{"formula": "W3B(010) surface", "sg": "No. 63", "case": "9.2 Å thick", "xc": "PBEsol", "surface energy per unit area [J m⁻²]": 3.44}
{"formula": "UCu2P2(11-20) surface", "sg": "No. 164", "case": "7.7 Å thick", "xc": "PBEsol", "remark": "doubtful", "surface energy per unit area [J m⁻²]": 1.43}
{"formula": "melilite-type Be2Y2SiO7(100) surface", "case": "7.3 Å thick", "xc": "HISS", "remark": "doubtful: it includes the strain energy of another functional's geometry", "surface energy per unit area [J m⁻²]": 1.40}
{"formula": "Nb4VMn5(110) surface", "sg": "No. 123", "case": "8.5 Å thick", "xc": "r2SCAN", "remark": "doubtful: the cells may be in different spin or electronic states, so their differences needn't come from the stated change", "surface energy per unit area [J m⁻²]": 2.15}
{"formula": "VMo4(001) surface", "sg": "No. 12", "case": "8.0 Å thick", "xc": "HSE03", "remark": "doubtful: it includes the strain energy of another functional's geometry", "surface energy per unit area [J m⁻²]": 3.47}
{"formula": "MnAg3S4(100) surface", "sg": "No. 121", "case": "5.6 Å thick", "xc": "SevenNet-0 (machine-learned potential)", "surface energy per unit area [J m⁻²]": 0.25}
{"formula": "ordered In0.5Ga0.5As(010) surface", "sg": "No. 38", "case": "8.2 Å thick", "xc": "PBEsol", "surface energy per unit area [J m⁻²]": 0.43}
{"formula": "AgSn4Se5(100) surface", "sg": "No. 87", "case": "9.2 Å thick", "xc": "LDA", "remark": "doubtful: it includes the strain energy of another functional's geometry", "surface energy per unit area [J m⁻²]": 0.47}
{"formula": "FeSi-type PdGa(001) surface", "case": "7.3 Å thick", "xc": "PET-OMat-S (machine-learned potential)", "surface energy per unit area [J m⁻²]": 1.02}
{"formula": "Sr3Cu2Ge3", "sg": "Cmcm", "case": "(110) surface, 7.9 Å film", "xc": "HSE12s", "remark": "doubtful: it includes the strain energy of another functional's geometry", "surface energy per unit area [J m⁻²]": 0.84}
{"formula": "TaPt(001) surface", "sg": "No. 51", "case": "14.9 Å thick", "xc": "HSE06", "remark": "doubtful: it includes the strain energy of another functional's geometry", "surface energy per unit area [J m⁻²]": 2.50}
{"formula": "ScPd2Pb", "sg": "Fm-3m", "case": "(110) surface, 7.0 Å film", "xc": "LDA", "remark": "doubtful: it includes the strain energy of another functional's geometry", "surface energy per unit area [J m⁻²]": 1.26}
{"formula": "TiSiSb(100) surface", "sg": "No. 129", "case": "7.2 Å thick", "xc": "PBEsol", "surface energy per unit area [J m⁻²]": 1.61}
{"formula": "LaY2In(100) surface", "sg": "No. 119", "case": "7.1 Å thick", "xc": "PBEsol", "surface energy per unit area [J m⁻²]": 1.02}
{"formula": "RbPO3(100) surface", "sg": "No. 14", "case": "11.9 Å thick", "xc": "PBEsol+D3(BJ)", "remark": "doubtful: it includes the strain energy of another functional's geometry", "surface energy per unit area [J m⁻²]": 0.42}
{"formula": "ordered InP0.5As0.5(110) surface", "sg": "No. 123", "case": "8.3 Å thick", "xc": "HSE06", "remark": "doubtful: it includes the strain energy of another functional's geometry", "surface energy per unit area [J m⁻²]": 0.41}
{"formula": "ScAuAgGa(110) surface", "sg": "No. 216", "case": "4.6 Å thick", "xc": "LDA", "remark": "doubtful: it includes the strain energy of another functional's geometry", "surface energy per unit area [J m⁻²]": 1.29}
{"formula": "Mg3Y4Bi", "sg": "R-3m", "case": "(11-20) surface, 10.6 Å film", "xc": "r2SCAN+SOC", "remark": "doubtful: it includes the strain energy of another functional's geometry", "surface energy per unit area [J m⁻²]": 0.88}
{"formula": "CoPtCuAl5(110) surface", "sg": "No. 99", "case": "8.0 Å thick", "xc": "r2SCAN+rVV10", "remark": "doubtful: it includes the strain energy of another functional's geometry", "surface energy per unit area [J m⁻²]": 1.66}
{"formula": "CaRhZn(010) surface", "sg": "No. 62", "case": "6.6 Å thick", "xc": "SevenNet-0 (machine-learned potential)", "surface energy per unit area [J m⁻²]": 0.97}
{"formula": "ordered Cs0.5Na2.5Bi(11-20) surface", "sg": "No. 156", "case": "5.4 Å thick", "xc": "LDA", "remark": "doubtful: it includes the strain energy of another functional's geometry", "surface energy per unit area [J m⁻²]": 0.33}
{"formula": "ordered Cd0.5Hg0.5Se(010) surface", "sg": "No. 8", "case": "8.7 Å thick", "xc": "HISS", "remark": "doubtful: it includes the strain energy of another functional's geometry", "surface energy per unit area [J m⁻²]": 0.27}
{"formula": "CaPtAl(10-10) surface", "sg": "No. 189", "case": "5.9 Å thick", "xc": "vdW-DF-C09", "remark": "doubtful: it includes the strain energy of another functional's geometry", "surface energy per unit area [J m⁻²]": 1.36}
{"formula": "Cd2Zn3S2Se3", "sg": "Imm2", "case": "(100) surface, 4.0 Å film", "xc": "r2SCAN+SOC", "remark": "doubtful: it includes the strain energy of another functional's geometry", "surface energy per unit area [J m⁻²]": 0.34}
{"formula": "Mg3Y2Au4(10-10) surface", "sg": "No. 164", "case": "8.2 Å thick", "xc": "r2SCAN+SOC", "remark": "doubtful: it includes the strain energy of another functional's geometry", "surface energy per unit area [J m⁻²]": 1.08}
{"formula": "OsGa2(001) surface", "sg": "No. 70", "case": "8.7 Å thick", "xc": "PET-MAD-S 1.6 (machine-learned potential)", "surface energy per unit area [J m⁻²]": 1.99}
{"formula": "VNbO4(010) surface", "sg": "No. 15", "case": "10.0 Å thick", "xc": "HSE06", "surface energy per unit area [J m⁻²]": 0.06}
{"formula": "Ru2Al3", "sg": "I4/mmm", "case": "(110) surface, 4.3 Å film", "xc": "optB88-vdW", "remark": "doubtful: it includes the strain energy of another functional's geometry", "surface energy per unit area [J m⁻²]": 2.17}
{"formula": "RhNi4Al5(101) surface", "sg": "No. 123", "case": "8.5 Å thick", "xc": "HSE03", "remark": "doubtful: it includes the strain energy of another functional's geometry", "surface energy per unit area [J m⁻²]": 2.36}
{"formula": "CeTeCl(100) surface", "sg": "No. 129", "case": "6.6 Å thick", "xc": "PBEsol", "surface energy per unit area [J m⁻²]": 0.48}
{"formula": "Au3InSb2(100) surface", "sg": "No. 139", "case": "7.9 Å thick", "xc": "PET-MAD-S 1.6 (machine-learned potential)", "surface energy per unit area [J m⁻²]": 0.57}
{"formula": "Co", "sg": "P6/mmm", "case": "(0001) surface, 6.4 Å film", "xc": "MEAM (force field)", "surface energy per unit area [J m⁻²]": 2.06, "experiment": "Co (Fm-3m): mean surface energy 1.95 J/m² (solid-vapour, near melting point)"}